* Ga3As2Bi (I-4m2): r2SCAN+D3(BJ) (remark: doubtful: it includes the strain energy of another functional's geometry) formation energy -0.2 eV per atom